{"formula": "LaZrCo2Ge2", "sg": "P-3m1", "xc": "r2SCAN-L", "theoretical band-gap energy [eV]": 0.00}
{"formula": "Ge2C", "sg": "I-4m2, tetragonal", "xc": "SOGGA11", "cell volume per atom [Å³/atom]": 14.9}